{"compound": "CaZn2N2 (calcium zinc nitride)", "space_group": "P-3m1, trigonal", "method": "G0W0 from r2SCAN (with r2SCAN's spin-orbit coupling added)", "computed minimum direct band gap (G0W0+SOC) [eV]": 1.97, "computed minimum direct gap minus fundamental gap from G0W0 with spin-orbit coupling [eV]": 0.00}
{"compound": "TiWO4 (titanium tungsten oxide)", "space_group": "I41/amd, tetragonal", "method": "r2SCAN+U", "bulk modulus [GPa]": 288}
{"compound": "Cs2Gd4Cu4S9 (cesium gadolinium copper sulfide)", "space_group": "C2/m, monoclinic", "method": "HSE06 hybrid DFT", "computed E_gap [eV]": 1.68}
{"compound": "InSbO4", "space_group": "P2/c", "method": "r2SCAN meta-GGA", "r2SCAN-BTE phonon thermal conductivity at 300 K, maximised over all directions [W m⁻¹ K⁻¹]": 20.51}
{"compound": "Ruddlesden-Popper Sr3Fe2O6", "space_group": "I4/mmm", "method": "r2SCAN+U", "Λ50 (r2SCAN+U phonon BTE, 600 K) [nm]": 8.4, "r2SCAN+U BTE 4ph share of heat-carrying phonon scattering at T = 600 K [%]": 16.0}
{"compound": "Mn-Cu-Ga compound MnCuGa", "space_group": "P63/mmc, hexagonal", "method": "r2SCAN+rVV10", "shear modulus [GPa]": 70, "Young modulus [GPa]": 176}
{"compound": "La2CuSi (lanthanum copper silicide)", "space_group": "Amm2, orthorhombic", "method": "r2SCAN meta-GGA", "density [g/cm³]": 5.95, "E_hull (compound itself excluded from the hull) [meV per atom]": 38, "energy of cohesion [eV per atom]": 4.61, "total DOS at the Fermi energy [per eV per atom]": 0.67}
{"compound": "LiCuGa2Te4 (lithium copper gallium telluride)", "space_group": "I-4, tetragonal", "method": "r2SCAN+rVV10", "bulk modulus [GPa]": 44}
{"compound": "Zr3Be2B4 (zirconium beryllium boride)", "space_group": "C2/m, monoclinic", "method": "r2SCAN, from the optical spectrum", "conduction-electron plasma energy [eV]": 4.93}
{"compound": "LiBeP", "space_group": "P4/nmm", "method": "HSE06 hybrid DFT", "computed direct gap Eg^dir [eV]": 2.23}
{"compound": "MnZr2Se4 (manganese zirconium selenide)", "space_group": "C2/m, monoclinic", "system": "element: Mn", "method": "r2SCAN+U+V (U and V by linear response)", "Eg (r2SCAN+U+V) [eV]": 1.05}
{"compound": "TiMoAs2 (titanium molybdenum arsenide)", "space_group": "P-3m1, trigonal", "system": "(10-10) surface", "method": "r2SCAN meta-GGA", "surface energy γ [J m⁻²]": 1.34}